Computed values

amorphous SiO2 with a surface OH density of 4.1 nm⁻², band of the symmetric Hf-O stretch of OH bonded to Hf (mixed with the motion of the slab's own bonds; one mode per cell) at the reacting site before the step O-H* + O-Hf(OH)3* → (O)2Hf(OH)2* + H2O (earlier: HfCl4 binds at O-H and loses Cl as HCl, then H2O replaces the grafted group's Cl with OH, releasing HCl (three times)), 1.5 nm² surface cell | PBEsol (remark: not checked against measurements; one small patch, and a learned potential made the glass; less sure, as it couples to atoms that were held; rough, from few k-points) | integrated IR absorption intensity per cell, summed over both in-plane polarisations: 34 km/mol
oxygen adatom on tungsten (211) | PBEsol (remark: the same calculation in r2SCAN+rVV10 missed its lab check on barriers) | lowest hopping diffusion barrier: 0.976 eV | activation energy for adatom hopping in the second easiest direction: 1.614 eV
theta-aluminium oxide, defect pair of a Mg-on-Al substitution and a F-on-O substitution, charge +1, spin 1/2, on the O site with 3 Al at a mean 1.83 Å and the Al site with 6 O at a mean 1.93 Å, about C1 symmetry, nucleus: Al with 6 O at 1.87 to 1.98 Å, 1.98 Å from the atom with the most spin | HSE06 (remark: HSE06, which gave the structure, may spread the hole too far; the isotropic part lacks core polarization) | aluminum-27 A-tensor principal value closest to zero: -13.0 MHz | intermediate-magnitude principal value of the ²⁷Al hyperfine tensor: -16.0 MHz | largest-magnitude principal value of the ²⁷Al hyperfine tensor: -16.0 MHz
zircon-type hafnium orthosilicate, defect pair of an Y-on-Hf substitution and a P-on-Si substitution, charge -1, spin 1/2, about C1 symmetry, nucleus: Hf with 8 O at 2.08 to 2.28 Å, 3.45 Å from the atom with the most spin | PBEsol on HSE06 geometries (remark: this charge is never the stable one; the isotropic part lacks core polarization) | A_iso(¹⁷⁷Hf): -6.11 MHz | ¹⁷⁷Hf anisotropic hyperfine parameter b (A∥ = a + 2b): 0.36 MHz
bare monoclinic ZrO2(-111), ordered monolayer of the thiol C11H24OS (R-SH → RS* + H*, R = 11-hydroxyundecyl, H* on a surface anion) | optB88-vdW on rev-vdW-DF2 geometries (remark: not checked against measurements; a small difference, which magnifies errors; at one density or more, protons moved, so the layer isn't quite the equation's product) | reaction energy ΔEr per molecule inserted into the monolayer (from 2.25 to 4.51 molecules/nm², negative if downhill): -2.3 eV
MgSe2Zn (P-4m2, tetragonal), Ag in an interstitial position, alloy with an ordered atomic arrangement | r2SCAN+rVV10 | Bader charge of the Ag atom in charge state +1: 0.10 e | Bader charge of the Ag atom in charge state -1: 0.24 e
RhAl (Pm-3m), in tension along [100], other stresses relaxed | r²SCAN | energy relative to the unstrained structure at 15% tensile strain: 115.1 meV per atom | energy relative to the unstrained structure at 17.5% tensile strain: 150.5 meV per atom | energy relative to the unstrained structure at 20% tensile strain: 190.2 meV per atom | energy relative to the unstrained structure at 22.5% tensile strain: 233.4 meV per atom | energy relative to the unstrained structure at 25% tensile strain: 279.5 meV per atom
an As dangling bond (backed by two Ga and one As) near the interface of Al2O3 on As-terminated GaAs(001), 1.6 Å into the GaAs from interface 2, the lower As-terminated (001) face of GaAs against Al2O3, total charge 0, reaction: As-H + H′2 → As-H′ + HH′ | RPBE (remark: one path at one site in one model; an end point may not be fully relaxed; the path dips below its end; not checked against measurements) | reaction energy ΔEr (EFS − EIS): 0.00 eV
antiferrodistortive strontium titanium oxide, Tc-on-Ti substitution, charge +1, spin 1, about C1 symmetry, nucleus: Tc with 6 O at 1.89 to 2.01 Å, part of the defect and with the most spin | DD-PBE0 on HSE06 geometries (remark: some of the distortion may be the host's own) | Voronoi spin population of the atom: 1.409 electrons
reaction Co(Me-amd)2* → Co(CH3NC(CH2)NCH3)(Me-amd)* + H* on Si-terminated CoSi2(111) precovered with 8.1 Cl per nm², 1.49 nm² cell, Me-amd: N,N'-dimethylacetamidinate | optB88-vdW//rev-vdW-DF2 (remark: the same calculation in rev-vdW-DF2 missed its lab check on clean surfaces' barriers; the surface itself rearranges; the clean surface was searched harder than the layer; it binds differently on the clean surface) | change in apparent activation energy relative to the clean surface, both measured from the gas phase: 3.71 eV
the reaction Al(C2H5)3* → Al(C2H5)2* + C2H5* on Al-terminated RuAl(100) precovered with 7.4 CO per nm², 1.07 nm² cell | harmonic transition-state theory on RPBE//rev-vdW-DF2 (remark: the barrier may be too high, as the path starts above the reactants' lowest state; the surface itself rearranges; the layer rearranges into a higher form than its reference, and a lower one may exist; any barrier to entering the layer is left out; an earlier saddle may be higher; may be too fast, as any rise to the separated fragments isn't counted) | log10 of the probability of reaction per impinging gas molecule at 300 °C, provided the layer does not block it: -30.3
N_O near the SiO2/Al0.25Ga0.75N heterointerface on the polar faces, 1.3 Å inside a-SiO2, from interface 1, the metal face (0001) of Al0.25Ga0.75N against SiO2, site with 1 Ga + 2 Si neighbours | TASK (remark: one site in one model; the same calculation in HSE06 missed its lab check) | effective correlation energy U_eff at charge state 0: 1.79 eV
Fe-doped wurtzite AlN with Fe on 16.7% of cation sites, zero external stress, single Al40Fe8N48 SQS cell, lowest-lying free (unconstrained) switching path found, 48-f.u. cell | r2SCAN+rVV10 (remark: an electronic state is unsure) | volume per cation site at the transition state: 21.62 Å3 | (c/a)_TS: 1.615 | calculated band gap (at the transition state): 0.77 eV
5-atom Sb cluster on the Rh(111) surface, lowest-energy structure found, unreacted with the surface | RPBE (remark: the same calculation in r2SCAN+rVV10 missed its lab check) | average adatom–adatom binding energy per atom of the cluster, isolated-adatom reference (positive = attractive): -0.08 eV | energy cost of splitting off one atom as an isolated adatom: -0.18 eV | cluster binding energy per atom with respect to atoms in vacuum (> 0 if bound): 3.90 eV | energy required to break up into separate 3- and 2-atom clusters on the surface: -0.32 eV
Zn/Zr co-substituted GaN in the layered hexagonal phase, kept flat, with cation-site fractions of 16.7% and 16.7%, respectively, lattice-matched in plane to wurtzite (0001), biaxially strained by 0%, one SQS supercell (Ga32Zn8Zr8N48) | PBEsol (remark: not checked against measurements) | ΔE relative to the wurtzite film: 341.4 meV per formula unit
hexagonal lanthanum(III) oxide (P-3m1, trigonal), Co-on-La substitution, charge +3, spin 5/2, about Cs symmetry, nucleus: La with 7 O at 2.34 to 2.72 Å, 3.99 Å from the atom with the most spin, mean of 2 alike | PBEsol on HSE06 geometries (remark: a lower, rearranged state exists; not a gapped ground state in this method) | Voronoi spin population of the atom: 0.008 electrons
aqueous HF + H3O⁺ etch step on an oxidized Ge nitride surface (cluster GeF3-NH2, Ge-N bond broken), explicit solvation by 3 extra waters, 1 molar etchant in preassociated form, associative channel | ωB97M-V/C-PCM//B3LYP-D4 (remark: this method missed its lab check; the change with temperature is unreliable) | log₁₀(k_TST/s⁻¹) per bond (80 °C, [preassociated etchant] = 1 M): -3.1
elemental phosphorus (Cmce, orthorhombic), A17 type, a < c < b, [010] tensile loading with all other stress components relaxed | r2SCAN+rVV10 (remark: not checked against measurements; approximate; only a few wavevectors were tested) | σ_true at first loss of stability (elastic instability): 1.73 GPa | critical engineering tensile strain εc for the first lattice instability: 5.9 %
(110) CuCl surface, ligand transfer Cl* + Si(CH3)3(NMe2) → NMe2* + SiCl(CH3)3, which hands NMe2 to a top Cu atom (originally bonded to 3 Cl), 1.60 nm² supercell | RPBE//r2SCAN+rVV10 (remark: r2SCAN+rVV10 missed its lab check on barriers; the whole slab distorted, so it may not be the real surface) | E(TS) − E(adsorbed state): 2.11 eV | ETS relative to the separated reactants: 2.58 eV | reverse activation barrier relative to the adsorbed products: 1.37 eV
parallel bilayer of H-WTe2 on ZrS2 midway between AbC AbA and AbC BcB stacking, anion positions in capital letters, lowest plane first, strained to remove the lattice mismatch | LDA (remark: not checked against measurements; rough, as the gap is nearly or fully closed) | energy relative to AbC AbA stacking: 35.20 meV per unit cell | interlayer spacing d (between the facing atomic planes): 3.124 Å | electrostatic potential step Δφ across the slab (vacuum above minus below): 637.8 mV
a-Al2O3/a-InGa3Zn2O8 interface with a nearby oxygen vacancy, depth in a-Al2O3 = 0.7 Å, relative to interface 1 | r²SCAN (remark: one site in one model; one charge is only metastable; the same calculation in HSE06 missed its lab check) | thermodynamic transition level ε(+1/0) relative to the valence band maximum of amorphous InGa3Zn2O8: 2.44 eV
4H-carborundum, Mg-on-C substitution, Mg_C(k) center in the 4H lattice, relaxed off-site configuration, q = +2, spin state 2S = 2 | PBEsol (partly with r2SCAN force constants) + T-matrix (remark: not checked against measurements; the defect's scattering is probably a little low; a charged defect's resonance can depend on the cell's size; leaves out scattering by the defect's spin or reorientation; from a small supercell, whose images affect the defect strongly) | lowest resonant phonon-scattering frequency, sharp or broad, from the scattering phase shifts: 3.0 THz
Sr+Zr co-substituted rocksalt AlN (cation-site fractions: 8.33% Sr, 8.33% Zr), 0 GPa, Al40Sr4Zr4N48 quasirandom supercell, single configuration | r²SCAN (remark: the same calculation in r2SCAN+rVV10 missed its lab check) | energy above the wurtzite phase: 422.7 meV per formula unit
the reaction HCOO* → HCO* + O* on Pt(111) | RPBE//rev-vdW-DF2 (remark: not checked against measurements) | ΔE of reaction with adsorbates at infinite separation: 0.80 eV
SiH2Cl2* dissociation to SiHCl2* and H* on C6H6-precovered (1.7 nm⁻²), Si-terminated C54-TiSi2(111), supercell area of 1.82 nm² | r2SCAN+rVV10//rev-vdW-DF2 (remark: not checked against measurements; it may split as it lands) | ΔE of reaction with adsorbates at infinite separation: -0.45 eV
wurtzite zinc(II) oxide, defect pair of a S-on-O substitution and a N-on-O substitution, charge +2, spin 1/2, about C1 symmetry, nucleus: Zn with 3 O at 1.92 to 1.95 Å and 1 S at 2.33 Å, 3.24 Å from the atom with the most spin | r2SCAN on HSE06 geometries (remark: the isotropic part lacks core polarization) | isotropic hyperfine coupling constant of ⁶⁷Zn: -7.20 MHz | ⁶⁷Zn anisotropic hyperfine constant b (A∥ = a + 2b): 0.79 MHz
1L-PtSe2 on polar 1L-CuGaP2Se6, √3×√3 on 1×1, 30° twist, polar layer lattice-matched by strain, its polarization P directed toward PtSe2, contact at its Cu-side surface | optB86b-vdW (remark: not checked against measurements) | VBM relative to the vacuum level above: -5.613 eV | conduction band edge with respect to the vacuum level above the slab: -4.636 eV
lead zirconate titanate 50/50 (R3m, rhombohedral), Rh-on-Ti substitution | HSE06 (remark: less sure for a partly filled d or f shell; the carriers may be the host's own; a charge may not be stable; the host's gap is unsure) | (−1/−3) transition level above the valence band: 3.39 eV | (−1/−3) transition level below the conduction band: 0.53 eV
ferroelectric SBT, Pd in an interstitial position | r2SCAN with HSE06 band edges (remark: a lower state may be missing; a charge may not be stable; such peaks were too low in GaN) | vertical emission energy for radiative hole capture by the +1 state: 1.28 eV
Hf(NH3)I4(a) → Hf(NH2)I4(a) + H(a) on HfN(100)-Hf/N | rev-vdW-DF2 (remark: this method puts whole depositions too far uphill) | ΔE of reaction with adsorbates at infinite separation: -0.41 eV
aluminium arsenide (F-43m, cubic), compressed along the [110] axis, cell otherwise free to relax | PBEsol | true compressive stress at 12% compression: 16.6 GPa
zinc-blende gallium(III) phosphide, defect pair of a Te-on-P substitution and a Si-on-Ga substitution, charge 0, C3v symmetry, atom: the defect's Si, with 3 P as neighbours | r²SCAN | highest single-atom vibrational wavenumber with all other atoms frozen: 359 cm⁻¹ | middle principal Einstein frequency of the atom with the rest of the lattice held fixed: 359 cm⁻¹ | single-atom vibrational frequency in the softest direction with all other atoms frozen: 218 cm⁻¹